{"formula": "Cu2AgCo", "sg": "No. 25", "case": "Co(Cu)^× center (site 1 of 2), relative to the pure elements, supercell of 32 atoms", "xc": "MACE-MPA-0 (machine-learned potential)", "formation enthalpy [eV]": 0.24}
{"formula": "Ge3Si2C", "sg": "No. 156", "case": "V(Ge)^× center (next to 3 Ge and 1 Si), relative to the pure elements, supercell of 24 atoms", "xc": "r2SCAN meta-GGA", "formation enthalpy [eV]": 1.91}
{"formula": "GeSi4", "sg": "C2", "case": "neutral O interstitial, 30-atom cell, Ge-rich", "xc": "r2SCAN meta-GGA", "remark": "doubtful: it includes the strain energy of another functional's geometry", "formation enthalpy [eV]": -2.71}
{"formula": "PtCs2C2", "sg": "No. 164", "case": "V(Cs)^× center, relative to the pure elements, supercell of 30 atoms", "xc": "r2SCAN meta-GGA", "formation enthalpy [eV]": 1.81}
{"formula": "hexagonal sodium bismuthide", "sg": "No. 194", "case": "V(Na)^× center, Bi-rich case, periodic cell with 24 atoms", "xc": "DFT-LDA", "remark": "doubtful: it includes the strain energy of another functional's geometry", "formation enthalpy [eV]": 0.48}
{"formula": "Cd2CaAs2", "sg": "No. 164", "case": "V(Ca)^× center, relative to the pure elements, supercell of 30 atoms", "xc": "GGA-PBE", "remark": "doubtful", "formation enthalpy [eV]": 3.72}
{"formula": "Cd4SSeTe2", "sg": "P3m1", "case": "neutral Te vacancy (site 1 of 2), 32-atom cell, from the pure elements", "xc": "PBE+D3(BJ)", "remark": "doubtful: it includes the strain energy of another functional's geometry", "formation enthalpy [eV]": 2.62}
{"formula": "Ni4AuCuSn2", "sg": "R-3m", "case": "neutral Ni vacancy (next to 1 Au, 3 Cu, 6 Ni and 4 Sn), 32-atom cell, from the pure elements", "xc": "r²SCAN+rVV10", "formation enthalpy [eV]": -0.01}
{"formula": "W2SSe3", "sg": "No. 156", "case": "V(S)^× center, relative to the pure elements, supercell of 24 atoms", "xc": "MACE-MPA-0+D3(BJ) (machine-learned potential)", "formation enthalpy [eV]": 3.65}
{"formula": "rhombohedral chromium(III) chloride", "case": "V(Cl)^× center, Cl-rich case, periodic cell with 32 atoms", "xc": "r²SCAN+rVV10", "formation enthalpy [eV]": 2.90}
{"formula": "TiTa2NbAl12", "sg": "Pmmm", "case": "neutral Al vacancy (site 5 of 6), 32-atom cell, from the pure elements", "xc": "PET-OMAD-S (machine-learned potential)", "formation enthalpy [eV]": 2.01}
{"formula": "MoIrO5", "sg": "No. 38", "case": "V(Mo)^× center, +1.2% biaxial strain in the (001) plane of the ordered structure, 28-atom supercell, referenced to the pure elements", "xc": "GGA-PBEsol", "formation enthalpy [eV]": 8.94}
{"formula": "MoSi2 (molybdenum disilicide)", "sg": "No. 69", "case": "V(Mo)^× center, in-plane strain: +0.75% biaxial, plane: (110), cell size: 27 atoms, μ_Si at the Si-rich limit", "xc": "GGA-PBE", "formation enthalpy [eV]": 2.35}
{"formula": "TiSiC2", "sg": "No. 156", "case": "C(Si)^× center (site 1 of 2), relative to the pure elements, supercell of 32 atoms", "xc": "GGA-PBE", "formation enthalpy [eV]": 4.63}
{"formula": "WNbSe4", "sg": "No. 187", "case": "V(W)^× center, relative to the pure elements, supercell of 24 atoms", "xc": "optB88-vdW", "remark": "doubtful: it includes the strain energy of another functional's geometry", "formation enthalpy [eV]": 4.16}
{"formula": "Cd3SSeTe", "sg": "No. 156", "case": "V(Se)^× center, -1.5% biaxial strain in the (0001) plane of the ordered structure, 24-atom supercell, referenced to the pure elements", "xc": "GGA-PBEsol", "formation enthalpy [eV]": 2.67}
{"formula": "CsH2PO4 (cesium dihydrogen phosphate)", "sg": "No. 11", "case": "V(Cs)^× center, relative to the pure elements, supercell of 32 atoms", "xc": "GGA-PBEsol", "formation enthalpy [eV]": 5.49}
{"formula": "PtSnS2Se2", "sg": "No. 156", "case": "O(i)^× center, relative to the pure elements, supercell of 24 atoms", "xc": "DFT-LDA", "remark": "doubtful: it includes the strain energy of another functional's geometry", "formation enthalpy [eV]": -1.43}
{"formula": "Ti2Si3C5", "sg": "P3m1", "case": "neutral C vacancy (site 2 of 5), 30-atom cell, from the pure elements", "xc": "GGA-PBEsol", "remark": "doubtful: it includes the strain energy of another functional's geometry", "formation enthalpy [eV]": 2.49}
{"formula": "Ge3Si5", "sg": "No. 38", "case": "Ge(i)^× center, Si-rich case, periodic cell with 32 atoms", "xc": "GGA-PBE", "remark": "doubtful: it includes the strain energy of another functional's geometry", "formation enthalpy [eV]": 3.95}
{"formula": "hexagonal close-packed ruthenium", "case": "O(i)^× center, relative to the pure elements, supercell of 36 atoms", "xc": "GGA-PBE", "formation enthalpy [eV]": 2.09}
{"formula": "PbSi5C6", "sg": "No. 156", "case": "Cu(i)^× center, relative to the pure elements, supercell of 36 atoms", "xc": "GGA-PBE", "remark": "doubtful: it includes the strain energy of another functional's geometry", "formation enthalpy [eV]": 4.68}
{"formula": "eskolaite (chromia)", "case": "H(i)^× center, Cr-rich case, periodic cell with 40 atoms", "xc": "DFT-LDA", "remark": "doubtful: it includes the strain energy of another functional's geometry", "formation enthalpy [eV]": 1.30}
{"formula": "Sn4GeSeTe4", "sg": "No. 8", "case": "V(Sn)^× center (site 3 of 4), relative to the pure elements, supercell of 30 atoms", "xc": "revPBE", "remark": "doubtful: it includes the strain energy of another functional's geometry", "formation enthalpy [eV]": 0.21}